transition-state theory on optB88-vdW//r²SCAN+rVV10 (no better than guessing on published processes) run on bare W(110) vs. amorphous Si3N4, NH2 and NH densities 4.3 and 4.3 nm⁻², initial uptake of dichlorobis(cyclopentadienyl)hafnium after the inhibitor (dimethylamino)trimethylsilane (100 Pa; a full layer wherever it stays), p_precursor = 10 Pa (remark: r2SCAN+rVV10 missed its lab check on sticking probabilities; first steps on ideal surfaces, not a film's selectivity; one patch of a glass that a learned potential made; the reference surface relaxed to a lower form; the slab has a lower form; this approach missed its lab check on selectivity; uptake on W(110) is rough) finished: orders of magnitude by which uptake on W(110) is faster than on Si3N4 at 150 °C = -0.3, orders of magnitude by which uptake on W(110) is faster than on Si3N4 at 250 °C = -0.6, orders of magnitude by which uptake on W(110) is faster than on Si3N4 at 350 °C = -0.6